At the GGA-PBEsol level, HfTaMoSi6 (P2) (biaxially strained by +1.2% in the (100) plane) shows a density of electronic states g(E) within roughly 0.2 eV on either side of the Fermi level of 0.298 states/eV per atom, a strain energy per atom of 5.778 meV atom⁻¹ and a ⟨σ∥⟩ (tension positive) of 5.239 GPa. According to LDA, HfCrFe2 (P4/mmm) (uniaxial strain ∥ [001]: -1.2%) has a density of electronic states g(E) within roughly 0.2 eV on either side of the Fermi level of 1.107 states/eV per atom and an avg. Fermi velocity vF of 2.087 10⁵ m/s. According to LDA, Ta2VC3 (I4/mmm) (biaxially strained by +0.75% in the (001) plane) has a density of electronic states g(E) within roughly 0.2 eV on either side of the Fermi level of 0.412 states/eV per atom, a strain energy per atom of 3.194 meV atom⁻¹ and a ⟨σ∥⟩ (tension positive) of 6.229 GPa. At the r²SCAN+rVV10 level, B2 NiAl (under an applied pressure of 4.5 GPa) shows a density of electronic states g(E) within roughly 0.2 eV on either side of the Fermi level of 0.392 states/eV per atom and an avg. Fermi velocity vF of 7.270 10⁵ m/s. At the LDA+SOC level, NbReS2Se2 (P-6m2) shows a density of electronic states g(E) within roughly 0.2 eV on either side of the Fermi level of 0.759 states/eV per atom. According to r²SCAN, Ag2KVF6 (Fm-3m) has a density of electronic states g(E) within roughly 0.2 eV on either side of the Fermi level of 0.808 states/eV per atom, a spin polarization ratio near the Fermi energy of 92.46 % and a maximum spin magnetic moment on a single atom of 1.562 Bohr magnetons. At the r²SCAN level, purple plague (AuAl2) (Fm-3m) shows a density of electronic states g(E) within roughly 0.2 eV on either side of the Fermi level of 0.294 states/eV per atom and an avg. Fermi velocity vF of 11.22 10⁵ m/s. According to revPBE, HgZn2Se3 (Immm) has a density of electronic states g(E) within roughly 0.2 eV on either side of the Fermi level of 0.354 states/eV per atom. At the PW91 level, RhAgCu (P3m1) shows a density of electronic states g(E) within roughly 0.2 eV on either side of the Fermi level of 0.865 states/eV per atom. At the GGA-PBEsol level, TiVO4 (Cmmm) (+1.6% biaxial strain in the (100) plane, other dimensions held) shows a density of electronic states g(E) within roughly 0.2 eV on either side of the Fermi level of 0.497 states/eV per atom, a spin polarization ratio near the Fermi energy of 99.05 %, a maximum spin magnetic moment on a single atom of 0.754 Bohr magnetons, a strain energy per atom of 9.576 meV atom⁻¹ and a ⟨σ∥⟩ (tension positive) of 9.296 GPa. According to revPBE, a sheet of WTe2 (+1.5% biaxial strain in its plane) has a density of electronic states g(E) within roughly 0.2 eV on either side of the Fermi level of 0.142 states/eV per atom, a strain energy per atom of 5.912 meV atom⁻¹ and an avg. in-plane σ2D (tension > 0) of 1.706 N/m. According to r²SCAN, PtPd2NiSi2 (P-4m2) (biaxially strained by -0.75% in the (100) plane) has a density of electronic states g(E) within roughly 0.2 eV on either side of the Fermi level of 0.455 states/eV per atom.